Calculated properties

With r²SCAN on r²SCAN+rVV10 geometries, we obtain for a surface Al atom (bonded to 8 Al, and to F of the adsorbate; 0.1 Å above the adsorbate-free surface's top heavy atom) beside the adsorbed product of the step WF5* → WF4* + F* (earlier: WF6 dissociates at its bond to F) on clean Al(111) (surface concentration Γ = 0.91 nm⁻²) (remark: not fully relaxed in its magnetic state; may be in another magnetic state; the product may have lower forms) a Bader charge on Al in the ground state of 0.65 e and a Bader charge of Al with the core hole (hole charge included) of -0.76 e.